Crystal & Symmetry & System & Functional & Remark & Result \\
\hline
Al1 N1 & P63mc, #186 & wurtzite phase, under uniaxial tensile stress in the [2-1-10] direction & HSE06 on r2SCAN geometries & the same calculation in r2SCAN missed its lab check & theoretical tensile strength (estimated at the strain of the r2SCAN stress peak) 36.3 GPa \\
(10-14)-oriented NiCl2 surface & - & reaction Ni(OCH3)2* → Ni vacancy + Ni(OCH3)2(g) at a top Ni atom (originally bonded to 5 Cl), 1.44 nm² supercell & rev-vdW-DF2//r2SCAN+rVV10 & not checked against measurements; its electronic state is in doubt & energy required for desorption of the etch product 2.95 eV \\
a-Si3N4 with an areal density of 4.3 per nm² for NH2 and 4.3 per nm² for NH & - & reaction N-H* + MoCl5 → N-MoCl4* + HCl at a full inhibitor layer of acetic acid (bound by AcOH + NH2* → C2H3O2* + NH3; 4.3 per nm²), surface cell area 1.16 nm² & rev-vdW-DF2//r2SCAN+rVV10 & not checked against measurements; a higher saddle may lie on the way; from a constrained structure, not a true saddle; its edge-sharing tetrahedra may be unusually reactive; one patch of a glass that a learned potential made; the slab has a lower form & ETS − E(separated reactants) -0.17 eV; reaction barrier from the adsorbed state 0.56 eV; shift of the transition-state energy by the inhibitor, inhibited less uninhibited surface, each at its best site 0.67 eV \\
reaction W((CH3)3CN)2(N(CH3)2)2* + H* → W((CH3)3CN)2(N(CH3)2)* + HN(CH3)2* on W(110) & - & - & r2SCAN+rVV10//rev-vdW-DF2 & this method puts whole depositions too far uphill & ΔE of reaction with adsorbates at infinite separation -0.24 eV \\
α-ZrSi & Pnma, #62 & r2SCAN-relaxed structure, b < c < a & PBEsol & - & Sharvin conductance per unit area through the (001) plane 0.244 ×10¹⁵ S/m²; Sharvin conductance per unit area through the (100) plane 0.256 ×10¹⁵ S/m²; Sharvin conductance per unit area through the (010) plane 0.252 ×10¹⁵ S/m²; Sharvin conductance per unit area through the (110) plane 0.249 ×10¹⁵ S/m²; Sharvin conductance per unit area through the (101) plane 0.258 ×10¹⁵ S/m²; Sharvin conductance per unit area through the (011) plane 0.254 ×10¹⁵ S/m² \\
reaction Al(CH3)2(Cp)* → Al(CH3)2* + (Cp)* on Al-terminated RuAl(100) & - & - & harmonic transition-state theory on rev-vdW-DF2 & this method missed its lab check on barriers & log10 of the forward rate constant in s⁻¹ at 200 °C 11.6; log10 of the forward rate constant in s⁻¹ at 300 °C 11.9; log10 of the forward rate constant in s⁻¹ at 400 °C 12.2; log10 of the backward rate constant in site⁻¹ s⁻¹ at 300 °C and unit coverages 11.7; reactive sticking coefficient at 300 °C (log10) 0.0 \\
migration of atomic boron into the Mo(321) stepped surface & - & 1.8 B nm⁻², initial state: lowest-energy site ≤ 2.15 Å deep, final state: lowest-energy site 2.15–4.3 Å deep & RPBE + harmonic transition-state theory on rescaled rev-vdW-DF2 geometries and vibrations & not checked against measurements & log₁₀ rate constant (s⁻¹) at 200 °C -6.5; log₁₀ rate constant (s⁻¹) at 300 °C -3.0; log₁₀ rate constant (s⁻¹) at 400 °C -0.6 \\
CH2CCHCCH adsorbed on Al/Rh-terminated RhAl(110) & - & - & detailed balance with unit sticking on RPBE//rev-vdW-DF2 & the same calculation in rev-vdW-DF2 missed its lab check on binding energies & log10 of the desorption rate constant in s⁻¹ at 200 °C 0.6; log10 of the desorption rate constant in s⁻¹ at 300 °C 3.9; log10 of the desorption rate constant in s⁻¹ at 400 °C 6.3 \\